compound, symmetry, case, method, remark, formation enthalpy [eV]
magnesium zinc molybdenum nitride MgZnMo2N4, P-3m1, "neutral Va_Mo, 32-site supercell, all Δμ = 0 relative to the elemental phases", r2SCAN meta-GGA, -, 6.76
YZr2Pd9, P4/mmm, "neutral Pd vacancy (site 2 of 4), 24-atom cell, from the pure elements", r2SCAN meta-GGA, -, 2.28
Sn2PtS2Se4, P3m1, "neutral Va_Se (site 2 of 4), 36-site supercell, all Δμ = 0 relative to the elemental phases", optB88-vdW, doubtful: it includes the strain energy of another functional's geometry, 1.11
francium thallium iodide Fr2Tl3I5, C2/m, "neutral Va_Tl (6-fold site), 30-site supercell, all Δμ = 0 relative to the elemental phases", r2SCAN meta-GGA, -, 2.18
Mo2S3Se, R3m, "neutral Se vacancy (site 1 of 2), 36-atom cell, from the pure elements", HSE06+D3(BJ), doubtful: it includes the strain energy of another functional's geometry, 3.35
Zr3S2Se3Te, -, "neutral Va_Zr (next to 4 S and 2 Se) in a sheet, 27-site supercell, all Δμ = 0 relative to the elemental phases", SevenNet-l3i5 (machine-learned potential), -, 5.79
Ti2MnFeRh2Al2, P-4m2, "neutral Va_Al, 32-site supercell, all Δμ = 0 relative to the elemental phases", HSE06 hybrid DFT, doubtful: it includes the strain energy of another functional's geometry, 3.61
strontium calcium ruthenium germanide SrCaRu2Ge2, P4mm, "neutral Va_Ca, 24-site supercell, all Δμ = 0 relative to the elemental phases", optB88-vdW, doubtful: it includes the strain energy of another functional's geometry, 2.66